compound & space group & case & functional & frequency below which heat is carried (50%) [cm-1] & frequency below which heat is carried (90%) [cm-1] \\
\hline
Cs$_2$SeCl$_6$ & Fm$\bar{3}$m, No. 225 & 300 K & r2SCAN+rVV10 & 36 & 264 \\
Ca$_2$MnSbO$_6$ & P2$_1$/m, No. 11 & 600 K & r2SCAN+U & 74 & 352 \\
garnet-type Na$_3$Li$_3$Fe$_2$F$_{12}$ & - & 300 K & r2SCAN+U & 40 & 313 \\
ZnMnTeO6 & P-31c & at 300 K & r2SCAN+U & 74 & 266 \\
wolframite-type MnMoO$_4$ & P2/c, No. 13 & 300 K & r2SCAN+U & 81 & 264 \\
LuOBr & P4/nmm, No. 129 & 300 K & r2SCAN+rVV10 & 81 & 453 \\
Ba$_2$ZnSe$_2$F$_2$ & P$\bar{4}$m2, No. 115 & 300 K & DFT-r2SCAN & 55 & 136 \\
Sr2CaBiN & P4/mmm & at 300 K & r2SCAN+rVV10 & 74 & 298 \\
α-KHoW$_2$O$_8$ & - & 300 K & DFT-r2SCAN & 55 & 319 \\
BaCaZnBi$_2$ & Cmc2$_1$, No. 36 & 600 K & r2SCAN+rVV10 & 32 & 88 \\
P2Se & P21/m & at 300 K & r2SCAN+rVV10 & 62 & 191 \\
Cs$_2$NaAgF$_6$ & Fm$\bar{3}$m, No. 225 & 300 K & DFT-r2SCAN & 36 & 82 \\
NdHo3S6 & P21/m & at 600 K & DFT-r2SCAN & 43 & 103 \\
WSeS & P$\bar{6}$m2, No. 187 & 600 K & r2SCAN+rVV10 & 94 & 134 \\
ordered InAs$_{0.25}$P$_{0.75}$ & Amm2, No. 38 & 600 K & r2SCAN+rVV10 & 40 & 87 \\
apatite-type Ba$_5$Os$_3$O$_{15}$Cl & - & 300 K & DFT-r2SCAN & 29 & 130 \\